Computed values

compound, symmetry, method, remark, result
Al5GaAs2Sb4, C2, LDA, -, excess enthalpy over a mechanical mixture of I4̄m2 Ga₃AsSb₂ and I4̄m2 Al₃AsSb₂ 5.935 meV per atom; hole eff. mass (directional harmonic avg.) 0.169 m0
Al₃Ga₃As₂Sb₄, "C222, orthorhombic", RPBE, doubtful: it includes the strain energy of another functional's geometry, excess enthalpy over a mechanical mixture of I4̄m2 Ga₃AsSb₂ and I4̄m2 Al₃AsSb₂ 3.482 meV per atom